DFT results

The V_O–V_O center in monoclinic zirconium(IV) oxide (charge -1, spin 1/2, on the O site with 4 Zr at a mean 2.21 Å and the O site with 4 Zr at a mean 2.21 Å, about Ci symmetry, nucleus: Zr with 7 O at 2.03 to 2.29 Å, 3.93 Å from the atom with the most spin, mean of 2 alike) was studied in PBEsol on HSE06 geometries (remark: hardly checked against measurements for such a metal; the orbital term is left out, and may be large; the isotropic part lacks core polarization), where its b(⁹¹Zr) (axial hf coupling, A∥ = a + 2b) equals -0.22 MHz.